Crystal	Space group	Method	Incompressibility [GPa]
Ag12Au3Te6SBr	R3, rhombohedral	r2SCAN+rVV10	48
Be6AsP3	P-3m1	r2SCAN	89